| crystal | symmetry | case | method | effective mass of electrons [mₑ] |
|---|---|---|---|---|
| ordered Mg₀.₅Zn₀.₅O | Pmn2₁ | (001) in-plane biaxial strain of +2% | GGA-PBE | 0.26 |